DFT results

InGaZnO4 quenched into the amorphous state at 270 K ps⁻¹, Zn atom (neighbours O at 1.95, 1.96 and 2.07 Å; nearest metal Ga at 2.96 Å; 2.04 Å from the defect) with the most spin in its sphere at an O vacancy (charge +1; the missing O was bonded to 1 In and 2 Zn; nearest metals Zn at 1.9 Å, Zn at 2.0 Å, In at 2.7 Å, Ga at 3.6 Å and Zn at 3.6 Å) / r2SCAN (remark: not checked against measurements; a learned potential made the glass; the isotropic part lacks core polarization; this form is never the stable one in HSE06) / isotropic ⁶⁷Zn hyperfine coupling constant: 292 MHz / ⁶⁷Zn hyperfine coupling A_xx (smallest-magnitude principal value): 283 MHz / principal ⁶⁷Zn hyperfine coupling constant of intermediate magnitude: 285 MHz / ⁶⁷Zn hyperfine coupling A_zz (largest-magnitude principal value): 308 MHz
a-InZnO (In:Zn = 1:3), Zn atom (neighbours O at 1.92, 1.94 and 1.96 Å; H at 1.63 Å; nearest metal Zn at 2.85 Å; 1.63 Å from the defect) at interstitial H (charge 0; as H on metal; nearest metals Zn at 1.6 Å, Zn at 1.7 Å, Zn at 2.8 Å, In at 2.9 Å and Zn at 3.4 Å) / LAK on r2SCAN geometries (remark: a learned potential made the glass; the structure isn't a minimum in HSE06; the isotropic part lacks core polarization; this form is never the stable one in HSE06) / isotropic ⁶⁷Zn hyperfine coupling constant: -60.0 MHz / ⁶⁷Zn hyperfine coupling A_xx (smallest-magnitude principal value): -47.0 MHz / principal ⁶⁷Zn hyperfine coupling constant of intermediate magnitude: -49.0 MHz / ⁶⁷Zn hyperfine coupling A_zz (largest-magnitude principal value): -83.0 MHz
In-Ga-Zn oxide (amorphous, 2:3:1 metal atomic ratio), Zn atom (neighbours O at 1.96, 2.00, 2.04 and 2.06 Å; nearest metal In at 2.77 Å; 1.62 Å from the defect) at an O vacancy (charge +1; the missing O was bonded to 2 In, 1 Ga and 1 Zn; nearest metals Zn at 1.6 Å, In at 1.9 Å, In at 2.4 Å, Ga at 2.6 Å and Ga at 3.7 Å) / HSE06 on r2SCAN geometries (remark: not checked against measurements; a learned potential made the glass; it may ionize in a larger cell; the isotropic part lacks core polarization; this form is never the stable one in HSE06) / isotropic ⁶⁷Zn hyperfine coupling constant: 49.6 MHz / ⁶⁷Zn hyperfine coupling A_xx (smallest-magnitude principal value): 44.8 MHz / principal ⁶⁷Zn hyperfine coupling constant of intermediate magnitude: 47.0 MHz / ⁶⁷Zn hyperfine coupling A_zz (largest-magnitude principal value): 57.0 MHz
In-Ga-Zn oxide (amorphous, 2:2:1 metal atomic ratio), Zn atom (neighbours O at 1.94, 2.00, 2.03, 2.07 and 2.12 Å; nearest metal Ga at 2.72 Å; 3.64 Å from the defect) at interstitial H (charge 0; as H on metal; nearest metals Zn at 1.7 Å, Ga at 1.9 Å, In at 2.9 Å, Ga at 3.1 Å and In at 3.1 Å) / HSE06 on r2SCAN geometries (remark: a learned potential made the glass; the structure isn't a minimum in HSE06; the isotropic part lacks core polarization; this form is never the stable one in HSE06) / isotropic ⁶⁷Zn hyperfine coupling constant: -3.5 MHz / ⁶⁷Zn hyperfine coupling A_xx (smallest-magnitude principal value): -1.9 MHz / principal ⁶⁷Zn hyperfine coupling constant of intermediate magnitude: -3.9 MHz / ⁶⁷Zn hyperfine coupling A_zz (largest-magnitude principal value): -4.8 MHz
a-InZnO (In:Zn = 1:1), Zn atom (neighbours O at 1.93, 1.95 and 1.97 Å; nearest metal Zn at 2.74 Å; 1.89 Å from the defect) at an O vacancy (charge +1; the missing O was bonded to 1 In and 2 Zn; nearest metals Zn at 1.7 Å, Zn at 1.9 Å, In at 2.1 Å, Zn at 3.4 Å and Zn at 3.5 Å) / LAK on r2SCAN geometries (remark: not checked against measurements; a learned potential made the glass; the isotropic part lacks core polarization; this form is never the stable one in HSE06) / isotropic ⁶⁷Zn hyperfine coupling constant: 100 MHz / ⁶⁷Zn hyperfine coupling A_xx (smallest-magnitude principal value): 92.0 MHz / principal ⁶⁷Zn hyperfine coupling constant of intermediate magnitude: 93.0 MHz / ⁶⁷Zn hyperfine coupling A_zz (largest-magnitude principal value): 115 MHz
a-InZnO (In:Zn = 1:5), Zn atom (neighbours O at 1.86, 1.91, 1.98 and 2.09 Å; H at 1.81 Å; nearest metal In at 2.90 Å; 1.81 Å from the defect) at interstitial H (charge 0; as H on metal; nearest metals Zn at 1.8 Å, In at 2.0 Å, Zn at 2.8 Å, Zn at 2.9 Å and Zn at 3.0 Å) / LAK on r2SCAN geometries (remark: a learned potential made the glass; the structure isn't a minimum in HSE06; the isotropic part lacks core polarization; this form is never the stable one in HSE06) / isotropic ⁶⁷Zn hyperfine coupling constant: -51.8 MHz / ⁶⁷Zn hyperfine coupling A_xx (smallest-magnitude principal value): -36.8 MHz / principal ⁶⁷Zn hyperfine coupling constant of intermediate magnitude: -51.2 MHz / ⁶⁷Zn hyperfine coupling A_zz (largest-magnitude principal value): -67.3 MHz
a-GaZnO (Ga:Zn = 1:5), Zn atom (neighbours O at 1.90, 1.93, 1.99 and 2.00 Å; nearest metal Zn at 2.74 Å; 4.1 Å from the defect) at an O vacancy holding one H (charge 0; as H on metal; the missing O was bonded to 1 Ga and 3 Zn; nearest metals Ga at 1.7 Å, Zn at 2.0 Å, Zn at 2.0 Å, Zn at 2.2 Å and Zn at 3.1 Å) / LAK on r2SCAN geometries (remark: not checked against measurements; a learned potential made the glass; the isotropic part lacks core polarization; this form is never the stable one in HSE06) / isotropic ⁶⁷Zn hyperfine coupling constant: 11.2 MHz / ⁶⁷Zn hyperfine coupling A_xx (smallest-magnitude principal value): 10.3 MHz / principal ⁶⁷Zn hyperfine coupling constant of intermediate magnitude: 10.6 MHz / ⁶⁷Zn hyperfine coupling A_zz (largest-magnitude principal value): 12.6 MHz
amorphous Ga-Zn oxide (Ga:Zn = 1:2), Zn atom (neighbours O at 1.87, 1.96, 2.02 and 2.05 Å; nearest metal Zn at 2.76 Å; 4.53 Å from the defect) at an O vacancy (charge +1; the missing O was bonded to 1 Ga and 3 Zn; nearest metals Zn at 1.6 Å, Zn at 1.9 Å, Zn at 2.2 Å, Ga at 3.2 Å and Zn at 3.2 Å) / r2SCAN (remark: not checked against measurements; a learned potential made the glass; the isotropic part lacks core polarization; this form is never the stable one in HSE06) / isotropic ⁶⁷Zn hyperfine coupling constant: 21.5 MHz / ⁶⁷Zn hyperfine coupling A_xx (smallest-magnitude principal value): 20.7 MHz / principal ⁶⁷Zn hyperfine coupling constant of intermediate magnitude: 21.0 MHz / ⁶⁷Zn hyperfine coupling A_zz (largest-magnitude principal value): 22.9 MHz
In-Ga-Zn oxide (amorphous, 1:1:4 metal atomic ratio), Zn atom (neighbours O at 1.86, 1.96 and 2.13 Å; H at 1.67 Å; nearest metal Ga at 2.68 Å; 1.67 Å from the defect) at interstitial H (charge 0; as H on metal; nearest metals Zn at 1.7 Å, Zn at 1.7 Å, Zn at 3.3 Å, Ga at 3.4 Å and In at 3.5 Å) / LAK on r2SCAN geometries (remark: a learned potential made the glass; the structure isn't a minimum in HSE06; the isotropic part lacks core polarization; this form is never the stable one in HSE06) / isotropic ⁶⁷Zn hyperfine coupling constant: -8.8 MHz / ⁶⁷Zn hyperfine coupling A_xx (smallest-magnitude principal value): 7.7 MHz / principal ⁶⁷Zn hyperfine coupling constant of intermediate magnitude: -12.2 MHz / ⁶⁷Zn hyperfine coupling A_zz (largest-magnitude principal value): -22.0 MHz
In-Ga-Zn oxide (amorphous, 2:1:2 metal atomic ratio), Zn atom (neighbours O at 1.89, 2.00, 2.00 and 2.04 Å; H at 1.95 Å; nearest metal Zn at 2.96 Å; 1.95 Å from the defect) at interstitial H (charge 0; as H on metal; nearest metals Zn at 1.7 Å, Zn at 2.0 Å, In at 3.1 Å, Ga at 3.1 Å and Zn at 3.3 Å) / r2SCAN (remark: a learned potential made the glass; the structure isn't a minimum in HSE06; the isotropic part lacks core polarization; this form is never the stable one in HSE06) / isotropic ⁶⁷Zn hyperfine coupling constant: -30.2 MHz / ⁶⁷Zn hyperfine coupling A_xx (smallest-magnitude principal value): -21.0 MHz / principal ⁶⁷Zn hyperfine coupling constant of intermediate magnitude: -30.9 MHz / ⁶⁷Zn hyperfine coupling A_zz (largest-magnitude principal value): -38.7 MHz
In-Ga-Zn oxide (amorphous, 1:1:2 metal atomic ratio), Zn atom (neighbours O at 1.87, 1.96, 1.99 and 2.01 Å; nearest metal Zn at 2.90 Å; 2.32 Å from the defect) at an O vacancy (charge +1; the missing O was bonded to 1 In, 1 Ga and 2 Zn; nearest metals In at 1.6 Å, Zn at 2.3 Å, Zn at 2.5 Å, Ga at 2.7 Å and Zn at 3.5 Å) / LAK on r2SCAN geometries (remark: not checked against measurements; a learned potential made the glass; the isotropic part lacks core polarization; this form is never the stable one in HSE06) / isotropic ⁶⁷Zn hyperfine coupling constant: -9.4 MHz / ⁶⁷Zn hyperfine coupling A_xx (smallest-magnitude principal value): -8.3 MHz / principal ⁶⁷Zn hyperfine coupling constant of intermediate magnitude: -9.0 MHz / ⁶⁷Zn hyperfine coupling A_zz (largest-magnitude principal value): -11.0 MHz
a-GaZnO (Ga:Zn = 2:1), Zn atom (neighbours O at 1.92, 1.96, 1.97 and 1.98 Å; nearest metal Ga at 2.87 Å; 4.61 Å from the defect) at an O vacancy (charge +1; the missing O was bonded to 3 Ga; nearest metals Ga at 1.6 Å, Ga at 1.9 Å, Ga at 2.1 Å, Zn at 3.2 Å and Ga at 3.2 Å) / LAK on r2SCAN geometries (remark: not checked against measurements; a learned potential made the glass; the isotropic part lacks core polarization; this form is never the stable one in HSE06) / isotropic ⁶⁷Zn hyperfine coupling constant: 9.2 MHz / ⁶⁷Zn hyperfine coupling A_xx (smallest-magnitude principal value): 7.7 MHz / principal ⁶⁷Zn hyperfine coupling constant of intermediate magnitude: 8.3 MHz / ⁶⁷Zn hyperfine coupling A_zz (largest-magnitude principal value): 11.7 MHz
In-Ga-Zn oxide (amorphous, 1:3:6 metal atomic ratio), Zn atom (neighbours O at 1.88, 1.90, 1.96 and 2.11 Å; nearest metal Zn at 2.89 Å; 4.42 Å from the defect) at interstitial H (charge 0; as H on metal; nearest metals Zn at 1.7 Å, Zn at 1.7 Å, Zn at 2.8 Å, Zn at 3.0 Å and Zn at 3.1 Å) / r2SCAN (remark: a learned potential made the glass; the structure isn't a minimum in HSE06; the isotropic part lacks core polarization; this form is never the stable one in HSE06) / isotropic ⁶⁷Zn hyperfine coupling constant: -29.3 MHz / ⁶⁷Zn hyperfine coupling A_xx (smallest-magnitude principal value): -19.0 MHz / principal ⁶⁷Zn hyperfine coupling constant of intermediate magnitude: -28.9 MHz / ⁶⁷Zn hyperfine coupling A_zz (largest-magnitude principal value): -40.0 MHz
amorphous In-Ga-Zn oxide (In:Ga:Zn = 3:2:1), Zn atom (neighbours O at 2.00, 2.02, 2.02, 2.08 and 2.25 Å; nearest metal Zn at 2.97 Å; 2.31 Å from the defect) at interstitial H (charge 0; as H on metal; nearest metals Zn at 1.7 Å, Zn at 2.3 Å, Ga at 2.9 Å, Ga at 3.2 Å and Ga at 3.3 Å) / HSE06 on r2SCAN geometries (remark: a learned potential made the glass; the structure isn't a minimum in HSE06; the isotropic part lacks core polarization; this form is never the stable one in HSE06) / isotropic ⁶⁷Zn hyperfine coupling constant: -10.0 MHz / ⁶⁷Zn hyperfine coupling A_xx (smallest-magnitude principal value): -7.5 MHz / principal ⁶⁷Zn hyperfine coupling constant of intermediate magnitude: -11.1 MHz / ⁶⁷Zn hyperfine coupling A_zz (largest-magnitude principal value): -11.4 MHz
In-Ga-Zn oxide (amorphous, 5:1:3 metal atomic ratio), Zn atom (neighbours O at 1.95, 1.96 and 1.97 Å; nearest metal Zn at 2.69 Å; 1.88 Å from the defect) with the most spin in its sphere at an O vacancy (charge +1; the missing O was bonded to 3 In and 1 Zn; nearest metals Zn at 1.9 Å, In at 2.1 Å, In at 2.2 Å, In at 2.8 Å and Zn at 3.0 Å) / HSE06 on r2SCAN geometries (remark: not checked against measurements; a learned potential made the glass; it may ionize in a larger cell; the isotropic part lacks core polarization; this form is never the stable one in HSE06) / isotropic ⁶⁷Zn hyperfine coupling constant: 253 MHz / ⁶⁷Zn hyperfine coupling A_xx (smallest-magnitude principal value): 243 MHz / principal ⁶⁷Zn hyperfine coupling constant of intermediate magnitude: 245 MHz / ⁶⁷Zn hyperfine coupling A_zz (largest-magnitude principal value): 269 MHz
In-Ga-Zn oxide (amorphous, 3:1:2 metal atomic ratio), Zn atom (neighbours O at 1.95, 1.96 and 1.96 Å; nearest metal Ga at 2.89 Å; 1.72 Å from the defect) at an O vacancy holding one H (charge 0; as H on metal; the missing O was bonded to 3 In and 1 Ga; nearest metals Zn at 1.7 Å, Ga at 1.8 Å, In at 2.5 Å, Zn at 2.9 Å and Zn at 3.5 Å) / HSE06 on r2SCAN geometries (remark: not checked against measurements; a learned potential made the glass; the isotropic part lacks core polarization; this form is never the stable one in HSE06) / isotropic ⁶⁷Zn hyperfine coupling constant: 164 MHz / ⁶⁷Zn hyperfine coupling A_xx (smallest-magnitude principal value): 155 MHz / principal ⁶⁷Zn hyperfine coupling constant of intermediate magnitude: 156 MHz / ⁶⁷Zn hyperfine coupling A_zz (largest-magnitude principal value): 181 MHz
a-GaZnO (Ga:Zn = 1:1), Zn atom (neighbours O at 1.89, 1.97 and 2.02 Å; nearest metal Ga at 2.78 Å; 1.72 Å from the defect) at an O vacancy (charge +1; the missing O was bonded to 1 Ga and 2 Zn; nearest metals Zn at 1.7 Å, Ga at 1.9 Å, Zn at 2.1 Å, Ga at 3.1 Å and Ga at 3.4 Å) / LAK on r2SCAN geometries (remark: not checked against measurements; a learned potential made the glass; the isotropic part lacks core polarization; this form is never the stable one in HSE06) / isotropic ⁶⁷Zn hyperfine coupling constant: 140 MHz / ⁶⁷Zn hyperfine coupling A_xx (smallest-magnitude principal value): 126 MHz / principal ⁶⁷Zn hyperfine coupling constant of intermediate magnitude: 130 MHz / ⁶⁷Zn hyperfine coupling A_zz (largest-magnitude principal value): 163 MHz
amorphous Ga-Zn oxide (Ga:Zn = 5:1), Zn atom (neighbours O at 1.96, 1.96, 2.00 and 2.12 Å; H at 1.93 Å; nearest metal Ga at 2.83 Å; 1.93 Å from the defect) at interstitial H (charge 0; as H on metal; nearest metals Zn at 1.9 Å, Ga at 2.2 Å, Ga at 2.8 Å, Ga at 2.9 Å and Ga at 3.0 Å) / HSE06 on r2SCAN geometries (remark: a learned potential made the glass; the isotropic part lacks core polarization; this form is never the stable one in HSE06) / isotropic ⁶⁷Zn hyperfine coupling constant: -32.0 MHz / ⁶⁷Zn hyperfine coupling A_xx (smallest-magnitude principal value): -24.2 MHz / principal ⁶⁷Zn hyperfine coupling constant of intermediate magnitude: -32.8 MHz / ⁶⁷Zn hyperfine coupling A_zz (largest-magnitude principal value): -39.1 MHz
a-InZnO (In:Zn = 1:2), Zn atom (neighbours O at 1.90, 1.91 and 2.06 Å; nearest metal Zn at 2.86 Å; 1.9 Å from the defect) at an O vacancy (charge +1; the missing O was bonded to 1 In and 2 Zn; nearest metals Zn at 1.9 Å, In at 2.0 Å, Zn at 2.9 Å, Zn at 3.3 Å and Zn at 3.4 Å) / r2SCAN (remark: not checked against measurements; a learned potential made the glass; it may ionize in a larger cell; the isotropic part lacks core polarization; this form is never the stable one in HSE06) / isotropic ⁶⁷Zn hyperfine coupling constant: 102 MHz / ⁶⁷Zn hyperfine coupling A_xx (smallest-magnitude principal value): 94.0 MHz / principal ⁶⁷Zn hyperfine coupling constant of intermediate magnitude: 99.0 MHz / ⁶⁷Zn hyperfine coupling A_zz (largest-magnitude principal value): 112 MHz
In-Ga-Zn oxide (amorphous, 1:3:2 metal atomic ratio), Zn atom (neighbours O at 1.97, 1.97, 2.01 and 2.10 Å; nearest metal Ga at 3.11 Å; 3.7 Å from the defect) at an O vacancy holding one H (charge 0; as H on metal; the missing O was bonded to 2 Ga and 1 Zn; nearest metals Zn at 1.4 Å, Ga at 1.9 Å, Ga at 2.3 Å, Zn at 3.1 Å and Zn at 3.7 Å) / HSE06 on r2SCAN geometries (remark: not checked against measurements; a learned potential made the glass; the isotropic part lacks core polarization; this form is never the stable one in HSE06) / isotropic ⁶⁷Zn hyperfine coupling constant: 11.4 MHz / ⁶⁷Zn hyperfine coupling A_xx (smallest-magnitude principal value): 10.5 MHz / principal ⁶⁷Zn hyperfine coupling constant of intermediate magnitude: 10.6 MHz / ⁶⁷Zn hyperfine coupling A_zz (largest-magnitude principal value): 13.0 MHz